Q: What does r2SCAN+D3(BJ) give for V_{Nb}^{0} in Nb1 S3 Te1 W1 (space group Pm, monoclinic) (36-atom supercell, referenced to the pure elements)?
A: The E_form is 6.14 eV.

Task: estimate the r2SCAN+rVV10 result for Co1 Cr4 Ga1 S8 (space group F-43m, cubic).
Answer: largest local spin magnetic moment μ_spin 2.828 μ_B

Task: estimate the r2SCAN meta-GGA result for Ba3 Ga2 Pt7 (space group C2/m, monoclinic).
Answer: formation energy -0.88 eV per atom

Task: estimate the HSE06+D3(BJ) result for V_{I}^{0} (site 1 of 2) in iodine (space group P2/c, monoclinic) (32-atom supercell, referenced to the pure elements) (remark: doubtful: it includes the strain energy of another functional's geometry).
Answer: E_form 1.06 eV

Task: estimate the HSE06 hybrid DFT result for V_{Mg}^{0} (next to 6 Mg and 8 Rh) in Mg2 Rh3 Si1 (space group Cmmm, orthorhombic) (36-atom host supercell).
Answer: electronic density of states near the Fermi level (within about 0.4 eV) 0.235 states/eV per atom

Q: What does HSE06 hybrid DFT give for V_{Mg}^{0} (next to 3 S and 1 Se) in Cd5 Mg3 S6 Se2 (space group Cm, monoclinic) (32-atom supercell, referenced to the pure elements) (remark: doubtful: it includes the strain energy of another functional's geometry)?
A: The E_form is 6.73 eV.

Q: What does r2SCAN meta-GGA give for the (100) surface plane of Pd1 Rh2 (space group I4/mmm, tetragonal) (thickness t = 6.7 Å)?
A: The work function is 4.65 eV.

Task: estimate the r2SCAN meta-GGA result for the (0001) surface of Au2ZnGa2 (space group P-3m1) (5.3 Å film).
Answer: average nearest-neighbor distance 2.622 angstrom, film thickness measured between the outermost atomic centers 3.210 angstrom and shortest nearest-neighbor distance 2.568 angstrom

Task: estimate the r2SCAN meta-GGA result for the (100) surface plane of zinc telluride (space group P42/mnm, tetragonal) (thickness t = 18.5 Å).
Answer: surface energy per unit area 0.19 J m⁻²
Experimentally, ZnTe (F-43m) has a surface energy of 0.56 J/m² ((110) face, fracture energy, fracture experiments).

Task: estimate the r2SCAN meta-GGA result for Ca2LaIr (space group Pnma).
Answer: calculated bandgap energy 0.00 eV

Q: What does HSE06 hybrid DFT give for Al_{Ga}^{0} (site 2 of 3) in Al1 As2 Ga3 P2 (space group Pm, monoclinic) (32-atom supercell, referenced to the pure elements) (remark: doubtful: it includes the strain energy of another functional's geometry)?
A: The E_form is -0.36 eV.

Q: What does HSE06 hybrid DFT give for Al2 As2 In6 P1 Sb5 (space group Imm2, orthorhombic) (remark: doubtful: it includes the strain energy of another functional's geometry)?
A: The energy relative to the composition-weighted average of In3AlP3As and In3AlSb3As in their Amm2 forms is 21.53 meV per atom.

Task: estimate the HSE06 hybrid DFT result for Pd1 Ti1 (space group P4/mmm, tetragonal).
Answer: electronic density of states near the Fermi level (within about 0.2 eV) 0.920 states/eV per atom and Fermi velocity averaged over the Fermi surface 4.609 10⁵ m/s

Q: What does HLE17 give for N_{i}^{0} in Al4 B3 Ga1 N8 (space group Cm, monoclinic) (48-atom host supercell)?
A: The net μ_spin per cell is 0.999 μ_B and the largest local spin magnetic moment μ_spin is 0.330 μ_B.

Task: estimate the HSE06 hybrid DFT result for the (10-10) surface plane of Ce1 Sn1 (space group P63/mmc, hexagonal) (thickness t = 3.8 Å) (remark: doubtful: it includes the strain energy of another functional's geometry).
Answer: surface energy per unit area 0.72 J m⁻²

Q: What does HSE06 hybrid DFT give for S substituting for Se in a sheet of Si2Se (1 in 16)?
A: The VBM depth below vacuum is 5.22 eV.

Task: estimate the DFT (PBEsol) result for B_{P} (9-fold site) in Mn3 P4 Ru3 Zn1 (space group P-6m2, hexagonal) (1 in every 12 substituted).
Answer: electronic density of states near the Fermi level (within about 0.4 eV) 0.709 states/eV per atom, DOS spin polarization near E_F -0.65 %, net μ_spin per cell 14.07 μ_B and largest local spin magnetic moment μ_spin 1.722 μ_B

Task: estimate the DFT (PBEsol) result for Sn substituting for As in La2Pd2PAsO2 (space group P4mm) (1 in 4).
Answer: substitution energy E_sub 0.15 eV

Q: What does PET-OMAD-S+D3(BJ) (machine-learned potential) give for a sheet of Ga3 S1 Se1 Te1 (space group Cm, monoclinic) (2L)?
A: The cleavage energy E_cl is 0.46 J m⁻².

Task: estimate the r2SCAN+D3(BJ) result for In1 Sb2 Te4 (space group C2/m, monoclinic).
Answer: electronic density of states near the Fermi level (within about 0.4 eV) 0.363 states/eV per atom

Task: estimate the MS2 result for B2 CoGa.
Answer: electronic density of states near the Fermi level (within about 0.4 eV) 0.586 states/eV per atom

Q: What does DFT (PBEsol) give for Ga1 Gd1 Pd2 Si2 (space group Cmmm, orthorhombic)?
A: The electronic density of states near the Fermi level (within about 0.4 eV) is 0.523 states/eV per atom, the DOS spin polarization near E_F is -43.37 %, the G_Hill is 59.96 GPa, the E_Hill is 156.7 GPa, the Γ-point frequency of the computational cell's topmost phonon branch is 381.4 cm-1 and the largest local spin magnetic moment μ_spin is 6.952 μ_B.

Q: What does HSE12s give for the (100) surface plane of Ca1 Ir1 Ru1 Si2 (space group I-4m2, tetragonal) (thickness t = 6.2 Å) (remark: doubtful: it includes the strain energy of another functional's geometry)?
A: The surface energy per unit area is 2.13 J m⁻².

Task: estimate the DFT (PBEsol) result for Cl_{i}^{0} in Cl1 F3 Sn2 (space group P213, cubic) (24-atom supercell, referenced to the pure elements).
Answer: E_form 0.45 eV

Task: estimate the HSE06 hybrid DFT result for a neutral O vacancy (next to 1 Ir) in La6IrO12 (space group R-3) (38-atom cell).
Answer: calculated HOMO-LUMO energy gap ΔE_HL 1.606 eV, net μ_spin per cell 4 μ_B and largest local spin magnetic moment μ_spin 1.067 μ_B

Q: What does HSE06 hybrid DFT give for the (100) surface plane of Ag1 Au1 Cl6 Fr2 (space group I4/mmm, tetragonal) (thickness t = 3.6 Å)?
A: The E_vac − E_CBM is 4.48 eV.

Q: What does HSE12s give for As_{Ga} in chromium gallium carbide MAX phase (1 in every 8 substituted)?
A: The electronic density of states near the Fermi level (within about 0.4 eV) is 0.306 states/eV per atom, the DOS spin polarization near E_F is 1.60 %, the net μ_spin per cell is 39.92 μ_B and the largest local spin magnetic moment μ_spin is 2.629 μ_B.

Q: What does PET-OMat-S (machine-learned potential) give for Hg_{Zn} (site 4 of 4) in Ir3 Zn7 (space group P-1, triclinic) (1 in every 21 substituted)?
A: The substitution energy E_sub is 1.08 eV.

Q: What does rMS-RPBEl give for Cu3Au-type Ni3Sn?
A: The electronic density of states near the Fermi level (within about 0.4 eV) is 0.767 states/eV per atom.

Q: What does DFT (PBEsol) give for TiTaN (space group P3m1)?
A: The electronic density of states near the Fermi level (within about 0.4 eV) is 0.328 states/eV per atom.

Task: estimate the mBEEF result for the (110) surface plane of La2 Pd1 Ru1 (space group Fm-3m, cubic) (thickness t = 5.0 Å).
Answer: work function 2.61 eV

Q: What does r2SCAN+SOC give for Pb_{In} (next to 4 S) in In6 S5 Se3 (space group R3m, rhombohedral) (1 in every 12 substituted)?
A: The electronic density of states near the Fermi level (within about 0.4 eV) is 0.281 states/eV per atom.